DFT results

Task: estimate the ωB97M-V/C-PCM//B3LYP-D4 result for the aqueous cleavage of the Ta-N bond of TaO(OH)2-NHTaO(OH)2 (a cluster model of the oxidised surface of a nitride of Ta) by HF2⁻ (3 further explicit waters, etchant at 1 mol/L, a path on which the metal first binds the new group) (remark: this method missed its lab check; the change with temperature is unreliable; the metal has fewer neighbors than in many solids, so may react far more easily than its film; the metal may hold too few waters; ωB97M-V's barriers on metals are below measured ones; forms with a further bridge, which can be much lower, were left out).
Answer: log10(k_Eyring/s⁻¹) per bond at 80 °C with 1 mol/L etchant 5.3

Task: estimate the ωB97M-V/C-PCM//B3LYP-D4 result for the cleavage of the Si-N bond of Si(OH)3-N(SiH3)2, a silicon nitride model cluster, by H₂O with acetic acid assistance in water (explicit solvation by 3 further H2O, 1 mol dm⁻³ etchant, by an associative mechanism) (remark: this method missed its lab check; the change with temperature is unreliable; ωB97M-V's Si-N barriers are far below those from measured etch rates).
Answer: log10(k_Eyring/s⁻¹) per bond at 80 °C with 1 mol/L etchant -1.2

Task: estimate the ωB97M-V/C-PCM//B3LYP-D4 result for Si-H bond scission in Si(OH)3-H by HF2⁻ with NH4⁺ in water (3 extra explicit H2O, [preassociated etchant] = 1 M, associative mechanism) (remark: this method missed its lab check; the change with temperature is unreliable).
Answer: decadic logarithm of the Eyring–Polanyi rate per bond in s⁻¹ at 80 °C with the pre-formed etchant complex at 1 mol dm⁻³ 2.3

Q: What does LC-ωPBE-D3(BJ)/SMD//B3LYP-D4 give for acid hydrolysis of the Si–O bond in the SiO2 cluster model Si(OSiH3)F2-OSiH3 by aqueous H3O⁺ (+1 explicit H2O, [etchant] = 1 M, associative route) (remark: this method missed its lab check; the change with temperature is unreliable; with so few waters the barrier may be far off)?
A: The log10(k_Eyring/s⁻¹) per bond at 80 °C with 1 mol/L etchant is -4.0 and the log10(k_Eyring/s⁻¹) per bond at 160 °C with 1 mol/L etchant is -2.5.